Calculated properties

La3RuSn (010) (P21/m), 3.6 Å film by EV93 => work function φ 2.00 eV
YMn2GeSi (I4mm) by GGA-PBEsol => unit cell dimension a 3.864 Å, cell length c 10.44 Å, density 6.382 g cm⁻³, average nearest-neighbour interatomic distance 2.475 Å, shortest interatomic distance d_min 2.323 Å
Sr2Pd4CuSi3 (P-4m2) by MS0 => density of electronic states g(E) within roughly 0.4 eV on either side of the Fermi level 0.488 states/eV per atom
IrBiP (010) (P21/c), 9.4 Å film by HSE12s => computed band-gap energy 0.00 eV
MnSn2 (manganese distannide) (I4/mcm) by LDA => density of electronic states g(E) within roughly 0.4 eV on either side of the Fermi level 0.639 states/eV per atom, DOS spin polarization near E_F -25.69 %, largest local magnetic moment (spin contribution) 2.094 Bohr magnetons [experiment: ordered moment = 2.3 μB (tetragonal, for Mn, neutron diffraction)]
Fe14AlSi (P4/mmm), Cr incorporated on the Fe sublattice (Cr_Fe) (site 3 of 5), 1 in 28 by GGA-PBEsol (remark: doubtful) => density of electronic states g(E) within roughly 0.4 eV on either side of the Fermi level 1.019 states/eV per atom, DOS spin polarization near E_F 11.55 %, total magnetic moment per cell 50.59 Bohr magnetons, largest local magnetic moment (spin contribution) 2.425 Bohr magnetons
Pd5PtSn8 (P2/m) by MACE-MPA-0 (machine-learned potential) => speed of sound (shear waves, polycrystal) 1.599 km/s, Debye characteristic temperature from elastic data 191.4 K
ordered Mg0.75Zn0.25O (Pm) by LDA (remark: doubtful: it includes the strain energy of another functional's geometry) => formation energy -2.65 eV/atom
Ge2Si7C (Imm2), Sn incorporated on the Ge sublattice (Sn_Ge) (next to 2 C and 2 Si), 25% Sn by HISS => computed maximum bandgap in the neighbourhood of the Fermi energy 0.495 eV, computed HOMO-LUMO gap 0.495 eV
Hf8C3N3S2 (P-3m1), neutral Hf vacancy (next to 6 N), 48-atom cell by LDA => density of electronic states g(E) within roughly 0.4 eV on either side of the Fermi level 0.250 states/eV per atom
CaTiO3 (calcium titanium trioxide) (R-3), neutral Ca-on-Ti antisite (Ca_Ti), 40-atom cell by r²SCAN => computed maximum bandgap in the neighbourhood of the Fermi energy 2.897 eV, computed HOMO-LUMO gap 0.942 eV [experiment: undoped CaTiO3 (perovskite, Pnma): band gap = 3.49 eV (commercial sample)]
wolframite-type zinc tungsten oxide, Ge incorporated on the W sublattice (Ge_W), 1 in 4 by DD-RSH-CAM => computed HOMO-LUMO gap 4.239 eV, total magnetic moment per cell 2 Bohr magnetons, largest local magnetic moment (spin contribution) 0.790 Bohr magnetons
CoCrAs2 (Pmn21), (100) surface, 3.5 Å film by HSEsol => magnetic moment 1.25 Bohr magnetons per atom
Cd3SSe2 (P3m1), In incorporated on the Cd sublattice (In_Cd) (site 3 of 6), 1 in 18 by r²SCAN (remark: doubtful: the moment doesn't fit the electron count, so bands are partly filled on this k-mesh) => total magnetic moment per cell 0.556 Bohr magnetons, largest local magnetic moment (spin contribution) 0.075 Bohr magnetons
RuRh2Pt (100) (I-4m2), 3.8 Å film by HSE => computed band-gap energy 0.00 eV
HfNiAl (P-62m) by r²SCAN => mean atomic volume 15.4 Å³ per atom
MgV2Ga4 (I4/mmm), Ta incorporated on the vanadium sublattice (Ta_V), 1 in 8 by GGA-PBEsol (remark: doubtful: the cells may be in different spin or electronic states, so their differences needn't come from the stated change) => density of electronic states g(E) within roughly 0.4 eV on either side of the Fermi level 0.484 states/eV per atom
La2RhNiB2N2 (P-4m2), Al substituting for B, 25% Al by HISS => density of electronic states g(E) within roughly 0.4 eV on either side of the Fermi level 0.244 states/eV per atom
TiMnCo4 (F-43m), neutral Ti-on-Mn antisite, 24-atom cell by GGA-PBEsol (remark: doubtful) => mean outward relaxation of the nearest neighbours around the defect 0.012 Å, maximum host-atom displacement 0.067 Å
Zr2Ti2VN5 (R-3m), Na incorporated on the Zr sublattice (Na_Zr), 1 in 8 by r²SCAN => unit cell dimension a 3.080 Å, cell length c 37.60 Å, mean distance between the dopant and its 6 nearest neighbours 2.299 Å
Y4ZnAl3 (P4/mmm), Hf substituting for Y (next to 4 Al and 4 Zn), 6.25% Hf by GGA-PBEsol => density of electronic states g(E) within roughly 0.4 eV on either side of the Fermi level 0.588 states/eV per atom
Fe2Co (P-6m2), Pd incorporated on the Co sublattice (Pd_Co), 1 in 18 by r²SCAN => unit cell dimension a 2.507 Å, cell length c 12.93 Å, mean distance between the dopant and its 12 nearest neighbours 2.612 Å, relative change in volume per atom 18.70 %
Ga7Te10 (R32), Li substituting for Ga (site 2 of 3), 1 in 14 by LDA (remark: doubtful: it includes the strain energy of another functional's geometry) => substitutional energy -0.82 eV
Ag2AlTe3 (Cc) by r²SCAN => shortest interatomic distance d_min 2.608 Å
In2Te4S (C2/m) by LDA (remark: doubtful: it includes the strain energy of another functional's geometry) => formation energy -0.14 eV/atom
Y5CuTe4 (I4/m), Ag incorporated on the Cu sublattice (Ag_Cu), 1 in 4 by BEEF-vdW => density of electronic states g(E) within roughly 0.4 eV on either side of the Fermi level 0.594 states/eV per atom
In2ZrSe3 (P21/m), sheet, 1 layer by rVV10 => formation energy -0.75 eV/atom
Heusler MnCo2Si, Mg incorporated on the Si sublattice (Mg_Si), 1 in 8 by GGA-PBEsol (remark: doubtful: the average over energy may be far from the value at the Fermi level itself, and can even change the other way) => DOS spin polarization near E_F 69.77 %
Y4GeBiSe2 (P2/m), neutral C interstitial defect (C_i), 32-atom cell by r²SCAN => density of electronic states g(E) within roughly 0.4 eV on either side of the Fermi level 0.281 states/eV per atom
β-diplutonium trioxide (10-11), 8.5 Å film by vdW-DF2 (remark: doubtful) => density of electronic states g(E) within roughly 0.2 eV on either side of the Fermi level 1.328 states/eV per atom, DOS spin polarization near E_F 89.34 %
TiW4 (110) (I4/m), 10.0 Å film by r2SCAN+rVV10 => surface energy σ 4.37 J m⁻²
Na2CdSnCl6 (R3), Se substituting for Cl (site 1 of 2), 1 in 24 by r2SCAN+D3(BJ)-ATM => total magnetic moment per cell 1 Bohr magnetons, largest local magnetic moment (spin contribution) 0.263 Bohr magnetons